Computed values

PET-OMAD-S (machine-learned potential) run on Be1 Hg3 Te4 (space group I-42m, no. 121) finished: enthalpy of formation = -0.18 eV atom⁻¹
r²SCAN run on Nb6PtAl (space group Pm-3) finished: enthalpy of formation = -0.37 eV atom⁻¹
r²SCAN run on MgCN2 (magnesium cyanamide) (space group R-3m, no. 166) finished: enthalpy of formation = -0.78 eV atom⁻¹; vs experimental value: formation enthalpy = -61 kcal/mol (298 K)
SevenNet-l3i5+D3(BJ) (machine-learned potential) run on Br5 Cl1 Cs1 Li1 Te1 (space group P1, no. 1) finished: enthalpy of formation = -1.22 eV atom⁻¹
SevenNet-l3i5 (machine-learned potential) run on SiGe3S4 (space group Cm) (remark: doubtful: it includes the strain energy of another functional's geometry) finished: enthalpy of formation = -0.28 eV atom⁻¹
r2SCAN-L run on As8 Cd1 La4 Zn1 (space group I-42m, no. 121) (remark: doubtful: it includes the strain energy of another functional's geometry) finished: enthalpy of formation = -1.02 eV atom⁻¹
r2SCAN+rVV10 run on Hg1 Se2 Te1 Zn2 (space group P3m1, no. 156) finished: enthalpy of formation = -0.52 eV atom⁻¹
HSE run on I5 K1 Na4 (space group Immm, no. 71) finished: enthalpy of formation = -1.51 eV atom⁻¹
vdW-DF2 run on La4 Mg4 N4 O1 S3 (space group Cm, no. 8) (remark: doubtful: it includes the strain energy of another functional's geometry) finished: enthalpy of formation = -1.61 eV atom⁻¹
PET-MAD-S 1.6 (machine-learned potential) run on Po1 Y1 (space group Fm-3m, no. 225) finished: enthalpy of formation = -1.08 eV atom⁻¹
PET-OMAD-S (machine-learned potential) run on B1 Mg2 Pd2 Pt4 (space group I4/mmm, no. 139) finished: enthalpy of formation = -0.66 eV atom⁻¹
HSE run on Ge1 Mg1 P4 Si1 Zn1 (space group I-4, no. 82) finished: enthalpy of formation = -0.37 eV atom⁻¹